DFT results

RPBE predicts that CdTe (F-43m) (in shear on (001) along [100], other stresses relaxed) has a true shear stress (at 21% shear strain) of 3.54 GPa, a true shear stress (at 24.5% shear strain) of 4.05 GPa, a true shear stress (at 28% shear strain) of 4.48 GPa, a true shear stress (at 29.5% shear strain) of 4.61 GPa, a true shear stress (at 31.5% shear strain) of 4.45 GPa and a true shear stress (at 35% shear strain) of 3.50 GPa.
r2SCAN+rVV10 on rev-vdW-DF2 geometries predicts that an ordered monolayer of the sulfonic acid C6H6O3S (R-SO3H → RSO3* + H*, R = phenyl, H* on a surface anion) on bare monoclinic ZrO2(-111) (2.25 molecules per nm², 1 per cell) (remark: not checked against measurements) has a reaction energy per molecule (from the uncoated surface and the gas, negative if favourable) of -3.66 eV.
optB88-vdW on rev-vdW-DF2 geometries predicts that an ordered monolayer of the alkene C9H10 (Si-H* + R-CH=CH2 → Si-CH2CH2R*, R = benzyl) on H-terminated Si(111) (one H per surface Si atom) (molecular coverage 5.21 nm⁻², 2 per periodic cell) (remark: this kind of calculation missed its lab check; such changes were mostly too negative) has a change in work function on coating (the step in the vacuum level, with no band bending) of -0.76 eV.
RPBE//rev-vdW-DF2 gives H2O adsorbed on Ir(211) precovered with 1.6 (MeCp) per nm² (1.82 nm² cell) (remark: the same calculation in rev-vdW-DF2 missed its lab check on clean surfaces; the clean surface's cell may differ in width) a change in adsorption energy from the clean surface (positive if weaker) of 0.13 eV.
LAK ΔSCF on r2SCAN geometries gives an added F atom (bonded to 1 Al at 1.91 Å and 1 Ta at 2.21 Å with an angle of 173°; 2.1 Å into the amorphous Al2O3 from the electrode's outer plane) at F on O's site (2.1 Å into the amorphous Al2O3 from the electrode's outer plane) in a stack of metal-insulator-metal stack (amorphous Al2O3, TaN(001) electrodes, O excess of 4.8 atoms/nm²) (remark: atoms' shifts narrowly missed their lab check; one small model of the interface; the stack has a lower, rebuilt form; the oxide's binding energies are probably too high) a core-level F 1s binding energy (from the Fermi level, calibrated to one measured line) of 686.54 eV.
transition-state theory on r2SCAN+rVV10 predicts that a single Os adatom on the W(100) surface (remark: this method missed its lab check on barriers; the slab's magnetism may be an artefact; the prefactor is assumed, and may be tenfold off) has a rate per path of exchange with a surface atom (25 °C) of 4.4e-19 s⁻¹, a rate per path of exchange with a surface atom (100 °C) of 6.3e-13 s⁻¹, a rate per path of exchange with a surface atom (250 °C) of 6.7e-06 s⁻¹ and a rate per path of exchange with a surface atom (400 °C) of 0.052 s⁻¹.
r2SCAN+rVV10 with HSE06 band edges gives Si_i in Al4Sb3As (P-43m) (alloy with an ordered atomic arrangement) (remark: a lower state may be missing) a highest stable charge of 2 e and a lowest stable charge of 0.00 e.
r2SCAN+rVV10//rev-vdW-DF2 predicts that the reaction Ru(CH2CHCHCH2)(PhEt)* → Ru(CH2CHCHCH2)* + PhEt* on Ru(10-15) precovered with 5.9 CO per nm² (1.69 nm² cell, PhEt: ethylbenzene) (remark: the same calculation in rev-vdW-DF2 missed its lab check on clean surfaces' barriers; the clean surface's value is doubtful; the saddle is mainly another motion than the bond's breaking; the top lies below the separated reactants or products) has an energy of the transition state less that on the clean surface, both relative to the gas of 0.39 eV.
DFT (r2SCAN) predicts that (111) cleavage through a layer of interstitial B in Rh (Fm-3m) (boron sheet concentration 4.0/nm², equivalent to 1 in every 4 primitive planar cells, neutral supercell, split at an interlayer distance of 2.19 Å) (remark: not checked against measurements; r2SCAN probably overstates the clean faces' magnetism) has a change in the rigid work of separation per B atom (from the pure crystal's) of 0.05 eV, a peak traction (in rigid separation) of 33.6 GPa and a relative change in the peak traction (from the pure crystal's) of -2.6 %.
LAK with a full core hole on r2SCAN geometries predicts that an O atom (neighbours Zn at 1.89 Å (which has 4 O), In at 2.13 Å (6 O), In at 2.19 Å (6 O), In at 2.23 Å (5 O)) in amorphous In-Zn mixed oxide with a molar In-to-Zn ratio of 5:1 (pristine structure from quench run 5, 1 eV line broadening, absolute energy scale set by the measured peak of ZnO) (remark: not checked against measurements; a learned potential made the glass) has a peak cross-section of the O K-edge absorption (1st of 2 peaks) of 1.14 Mb and a peak cross-section of the O K-edge absorption (2nd of 2 peaks) of 0.82 Mb.
DFT (r2SCAN) gives the Zn atom at a Σ9 [1-10] asymmetric tilt boundary with (111)/(-1-15) boundary planes in fcc Cu (Γ = 1/1.00 atoms/nm²) (remark: not checked against measurements) a free-surface segregation energy from a substitutional site in bulk Cu (negative if bound) (solute at its most stable site on either fracture surface) of -0.29 eV.
harmonic transition-state theory on rev-vdW-DF2 predicts that the reaction Sc(Me-amd)Cp2* → Sc(cyclo[CCHCHCHCH])(Me-amd)(Cp)* + H* on Al/Sc-terminated Al3Sc(111) precovered with 10.3 Sc per nm² (2.03 nm² cell, Me-amd: N,N'-dimethylacetamidinate) (remark: this method missed its lab check on clean surfaces' barriers; the barrier may be far too high, as the path may not begin at the reactant's lowest pose; the surface itself rearranges; the program warned about an electronic state; the barrier may be far too high, as the top wasn't joined to the reactant; no saddle, as the path falls straight to the products; may be too fast, as any rise to the separated fragments isn't counted) has a log10 of the reaction probability per collision from the gas (300 °C) of 0.0.
HSE06 on r2SCAN geometries gives an O atom (bonded to 3 Ga; 3.21 Å from the defect) at interstitial H (charge -1; as a hydroxyl; nearest metals Ga at 2.4 Å, Ga at 2.5 Å, Zn at 2.8 Å, Ga at 2.9 Å and Ga at 3.0 Å) in amorphous Ga-Zn mixed oxide with a molar Ga-to-Zn ratio of 5:1 (remark: such values missed their lab check; a learned potential made the glass; metals trap two of the electrons; includes a lasting rearrangement of the glass) a quadrupole coupling C_Q of ¹⁷O of 6.24 MHz.
ωB97X-D3(BJ) gives the ligand-exchange reaction SiH(N(CH3)2)3 + GeH4 → SiH2(N(CH3)2)2 + GeH3N(CH3)2 in the gas phase an activation entropy at 298 K and 1 bar (from separated reactants, singlet path) of -166.8 J/(mol K) and a zero-point contribution to the activation enthalpy (from separated reactants, singlet path) of 11.4 kJ/mol.
DFT (r2SCAN) predicts that an O atom (bonded to 2 Ga and 1 Zn; 3.03 Å from the defect) at interstitial H (charge -1; as H on metal; nearest metals Ga at 1.5 Å, Zn at 2.2 Å, Ga at 2.7 Å, Ga at 3.2 Å and Zn at 3.7 Å) in amorphous Ga-Zn mixed oxide with a molar Ga-to-Zn ratio of 2:1 (remark: such values missed their lab check; a learned potential made the glass; usually not the lowest form at this charge) has a quadrupole coupling C_Q of ¹⁷O of 3.95 MHz and a field-gradient asymmetry η of 0.54.
r2SCAN molecular dynamics predicts that the recoil ejection of O from the surface of fluorinated (0001) surface of α-Al2O3 with 15.3 bridging F per nm² (kick 25° from the outward normal at a random open azimuth to the O atom with 4 O-Al bonds to the surface, 2.07 Å below the highest atom, 1.37 nm² cell at 0 K) (remark: not checked against measurements; it probably has to squeeze past another atom; from the kinematics of one elastic head-on hit from behind, so not a sputtering threshold) has a minimum He ion energy to give the threshold recoil of 31.2 eV, a minimum Ne ion energy to give the threshold recoil of 20.2 eV, a minimum Ar ion energy to give the threshold recoil of 24.5 eV, a minimum Kr ion energy to give the threshold recoil of 37.1 eV, a minimum Xe ion energy to give the threshold recoil of 51.6 eV and a minimum electron energy to give the threshold recoil of 129 keV.
hybrid DFT (HSE06) gives V_O-Hf_Al in rhombohedral perovskite LaAlO3 (ground-state configuration in each charge state) (remark: not checked against measurements) a transition level above valence band (0/-1) of 5.19 eV.
DFT (r2SCAN) gives As on Si's site next to Mg on Si's site in 4H-SiC (P63mc) (4H polytype, charge -1, C1 symmetry, local vibrational mode: the 2nd highest of 5, mostly of atoms other than the defect's Mg, in a phonon gap) (remark: its lab check passed, but had no case like this; the structure may be metastable in r2SCAN) an isotope shift of the harmonic wavenumber (²⁶Mg in place of ²⁴Mg at the defect's Mg) of -1.5 cm-1 and an isotope shift of the harmonic wavenumber (¹³C in place of ¹²C at a C 2.06 Å from the defect's Mg) of -17.8 cm-1.
LAK on r2SCAN geometries predicts that the P-4m2 phase of InAlP2 in which silicon substitutes for 12.5% of the indium atoms (1.4×10²¹ dopants per cm³) (chemically ordered alloy, periodic neutral impurities, r2SCAN lattice of the undoped host, spin-orbit coupling neglected) (remark: not checked against measurements) has a Fermi level above the conduction band edge (undoped host with as many electrons in rigid bands) of 0.358 eV and a density of states at the Fermi level (undoped host with as many electrons in rigid bands) of 7.4e+21 per eV per cm³.
HSE06 on r2SCAN geometries gives an O atom (bonded to 1 In and 2 Ga; 3.48 Å from the defect) at interstitial H (charge +1; as a hydroxyl; nearest metals In at 2.5 Å, In at 2.6 Å, Ga at 2.9 Å, In at 3.2 Å and In at 3.5 Å) in low-density amorphous InGaZnO4 (5.53 g/cm³) (remark: such values missed their lab check; a learned potential made the glass) a quadrupole coupling C_Q of ¹⁷O of 5.86 MHz.
hybrid DFT (HSE06) predicts that interstitial fluorine near the Si(001)/SiO2 interface (model 2) (1.3 Å into the Si from interface 1, bonded to 2 Si at charge +1, bonded to 1 Si at charge -1) (remark: one site in one model; a metastable level; includes a wider rearrangement of the stack; its rebonding leaves an atom further out short of a bond; the defect moves or rebonds away from this site; its depth differs with its charge; this method missed its lab check; includes rebonding) has a vertical level above valence band of Si (charge 0 to -1) of 1.31 eV, a relaxation energy after the vertical transition (charge 0 to -1) of 0.87 eV and a mass-weighted displacement ΔQ between the charge states (0/-1) of 21.8 amu^½ Å.
RPBE predicts that Ga_Co in Co (Fm-3m) has a local moment on the solute of -0.1 μB and a change in the total moment from the defect of -2.8 μB.
DD-PBE0 on HSE06 geometries gives Zr on La's site in hexagonal La2O3 (P-3m1) (charge 0, spin 1/2, about Cs symmetry, nucleus: O with 1 Zr at 2.15 Å and 3 La at 2.32 to 2.37 Å, 2.15 Å from the atom with the most spin) (remark: this charge is never the stable one; the sign means little, as η is near 1) a quadrupole coupling eQVzz/h of ¹⁷O of -1.22 MHz.
r2SCAN with HSE06 band edges gives Pb_Si in Si2CN4 (Aea2) (remark: a charge may not be stable) a zero phonon line (electron capture at charge -1) of 3.25 eV, a relaxation energy (electron capture at charge -1) of 1.10 eV, a mean phonon energy (electron capture at charge -1) of 82 meV, a classical barrier to nonradiative capture (electron capture at charge -1) of 1.04 eV and an emission width at 300 K (electron capture at charge -1) of 0.74 eV.
HSE06 on r2SCAN geometries predicts that an O atom (bonded to 1 In and 2 Ga; 3.73 Å from the defect) at an O vacancy (charge 0; the missing O was bonded to 1 In, 1 Ga and 1 Zn; nearest metals In at 1.8 Å, Ga at 2.0 Å, Zn at 2.2 Å, In at 3.3 Å and In at 3.5 Å) in a-InGaZnO (In:Ga:Zn = 2:3:1) (remark: such values missed their lab check; a learned potential made the glass; includes a lasting rearrangement of the glass) has a quadrupole coupling C_Q of ¹⁷O of 4.75 MHz.
r2SCAN with half a core hole gives an O atom (neighbours Zn at 1.91 Å (which has 4 O), Zn at 1.93 Å (4 O), Zn at 2.01 Å (4 O), Ga at 2.23 Å (5 O)) in amorphous In-Ga-Zn oxide (In:Ga:Zn = 1:3:2) (defect-free, quenched sample 5, 1 eV broadening, energy scale calibrated to ZnO's measured peak) (remark: not checked against measurements; a learned potential made the glass) a peak cross-section of the O K-edge absorption (1st of 2 peaks) of 1.46 Mb and a peak cross-section of the O K-edge absorption (2nd of 2 peaks) of 0.89 Mb.
ωB97M-V//ωB97X-D3(BJ) gives the gas-phase abstraction Ir(EtCp)(CO)2 + H → Ir(cyclo[C(CHCH3)CHCHCHCH])(CO)2 + H2 (remark: this method missed its lab check on activation energies) an activation enthalpy at 298 K (from separated reactants, doublet path) of 23.9 kJ/mol.
RPBE//rev-vdW-DF2 predicts that the dissociation of adsorbed SiH3Cl into adsorbed SiH2Cl and adsorbed H on the Si-terminated (011) surface of IrSi (b < a < c setting) precovered with 19.1 Ir per nm² (slab cell with a surface area of 1.57 nm²) (remark: the saddle is mainly another motion than the bond's breaking; the clean surface's value is doubtful) has an energy of the transition state less that on the clean surface, both relative to the gas of -0.06 eV.
PBE0-D3(BJ)//ωB97X-D3(BJ) gives the gas-phase MoOCl4 + In(CH3)3 ligand-exchange product complex before dissociation into MoO(CH3)Cl3 and In(CH3)2Cl (multiplicity: singlet) (remark: not checked against measurements) an enthalpy at 298 K relative to the separated reactants of -143.8 kJ/mol.
rev-vdW-DF2 gives an ordered monolayer of the alcohol C12H26O (R-OH → RO* + H*, R = dodecyl, H* on a surface anion) on bare (010) facet of the β polymorph of Ga2O3 (molecular coverage 2.91 nm⁻², 2 per periodic cell) (remark: not checked against measurements; the uncoated surface has a lower, rebuilt form) a reaction energy per molecule (from the uncoated surface and the gas, negative if favourable) of -2.87 eV and a reaction energy per area (from the uncoated surface and the gas, negative if favourable) of -8.4 eV/nm².
DFT (r2SCAN) predicts that a Zn atom (bonded to 3 O; to 4 O without the defect; 1.66 Å from the defect) at an O vacancy (charge 0; the missing O was bonded to 1 In and 2 Zn; nearest metals Zn at 1.7 Å, Zn at 1.8 Å, In at 1.8 Å, In at 3.2 Å and Ga at 3.5 Å) in a-InGaZnO (In:Ga:Zn = 3:1:2) (remark: such values missed their lab check; a learned potential made the glass) has a quadrupole coupling C_Q of ⁶⁷Zn of -13.0 MHz and a field-gradient asymmetry η of 0.17.
LAK on r2SCAN geometries gives an O atom (bonded to 4 Zn; 3.69 Å from the defect) at an O vacancy holding one H (charge +1; as H on metal; the missing O was bonded to 1 Ga and 2 Zn; nearest metals Ga at 1.8 Å, Zn at 1.9 Å, Zn at 2.4 Å, Zn at 3.3 Å and Zn at 3.6 Å) in amorphous Ga-Zn mixed oxide with a molar Ga-to-Zn ratio of 1:5 (remark: such values missed their lab check; a learned potential made the glass) a quadrupole coupling C_Q of ¹⁷O of 1.85 MHz.